{"formula": "(101)-oriented alpha-cristobalite SiO2 with 4.9 Q3 Si-OH surface sites per nm²", "case": "band of the rock of CH3 bonded to Si (mixed with the antisymmetric Si-C stretch of CH3 bonded to Si; the 2nd highest in wavenumber of 3 such; 2 modes per cell) at the reacting site after the step Hf-O-H* + SiMe3(NMe2) → Hf-O-SiMe3* + HNMe2 (earlier: HfCl4 binds at O-H and loses Cl as HCl, then H2O replaces the grafted group's Cl with OH, releasing HCl (three times)), A_cell = 1.6 nm²", "xc": "r²SCAN+rVV10", "remark": "not checked against measurements; the product may have lower forms", "infrared intensity (per cell, field normal to the surface) [km/mol]": 19}
{"formula": "H-saturated Si(110) (one H bonded to each top Si atom) after 3.2 HCl per nm² have been adsorbed", "case": "removal of one surface atom as SiHCl2(g), A = 1.25 nm² per surface cell", "xc": "HSE06//r²SCAN+rVV10", "remark": "not checked against measurements; a rebuilt layer, which a real surface needn't reach; an upper bound", "removal energy (at the easiest site found, with any ligands taken from the surface) [eV]": 2.88}
{"formula": "Zn2SnO4 (P4122) doped to 3.1×10²¹ cm⁻³ with Mo on the Sn sublattice (25% of sites)", "case": "periodically doped with neutral impurities, r2SCAN cell parameters from before doping, excluding SOC", "xc": "LAK on r²SCAN geometries", "remark": "not checked against measurements", "mean energy of the majority-spin Mo d level in the conduction band (above the valence band edge) [eV]": 2.79, "bottom of the majority-spin Mo d level in the conduction band (above the valence band edge) [eV]": 2.62, "top of the majority-spin Mo d level in the conduction band (above the valence band edge) [eV]": 2.98, "filling of the majority-spin Mo d level in the conduction band [%]": 0.0, "share on Mo of the majority-spin Mo d level in the conduction band [%]": 77}
{"formula": "α-Al2O3", "sg": "R-3c", "case": "Ca on Al's site next to Zr on Al's site, charge +1, spin 1/2, about C1 symmetry, nucleus: Zr with 6 O at 2.01 to 2.09 Å, part of the defect, 5.37 Å from the atom with the most spin", "xc": "DD-PBE0 on HSE06 geometries", "quadrupole coupling eQVzz/h of ⁹¹Zr [MHz]": -27.6, "net spin on the atom (in its Voronoi cell) [electrons]": 0.000}